First-principles data

Crystal; Case; Method; Remark; ¹⁷O isotropic hyperfine coupling constant [MHz]; ¹⁷O dipolar hyperfine coupling T (A∥ = a_iso + 2T) [MHz]
baddeleyite-type HfO2; Se substitutional on O, charge -1, spin 1/2, on the O site with 3 Hf at a mean 2.08 Å, about C1 symmetry, nucleus: O with 4 Hf at 2.13 to 2.27 Å, 2.13 Å from the atom with the most spin; r2SCAN on HSE06 geometries; in a test radical the isotropic part was over 25% off the all-electron value; -3.83; -5.96